ordered ZnS0.75Se0.25 in P3m1, [0001] axis strained by +2%, remaining dimensions unchanged | HSE06@PBE | computed minimum direct band gap: 2.745 eV
HfTa3C4 in Pm-3m, at a pressure of 7.5 GPa | r²SCAN (remark: without LO-TO splitting) | maximum zone-center phonon frequency (no LO-TO splitting): 676 1/cm
GaN in P-6m2 | HSE06 | computed energy gap: 0.0 eV; vs measured: GaN (2H, P63mc): band gap 3.44 eV (direct)
LiLaCr2O6 in Pmc21 | PBE+U | cell volume per atom: 11 Å^3/atom
ordered Ta0.5Nb0.5P in Cm | PBEsol | ΔHf: -1.1 eV atom⁻¹
epsilon-Fe2N-type W2C | PBEsol | B0: 358 GPa
Rb2PbMgBr6 in P4/mmm, at 1.5 GPa | HSE06 | computed minimum direct band gap: 2.521 eV
ordered Ta0.5Nb0.5WCN in Pmm2 | r²SCAN | density of states within about 0.2 eV of the Fermi energy: 0.114 states/eV per atom